{"formula": "amorphous In-Ga-O with In:Ga = 1:2", "case": "Ga atom (bonded to 5 O; 3.22 Å from the defect) at an O vacancy holding one H (charge -1; as H on metal; the missing O was bonded to 1 In and 2 Ga; nearest metals Ga at 1.7 Å, Ga at 1.9 Å, In at 2.2 Å, In at 3.2 Å and Ga at 3.5 Å)", "xc": "LAK on r2SCAN geometries", "remark": "such values missed their lab check; a learned potential made the glass; the structure isn't a minimum in HSE06; metals trap two of the electrons, and in HSE06 such forms are almost never as stable as charge +1", "⁷¹Ga QCC (C_Q) [MHz]": 17.3}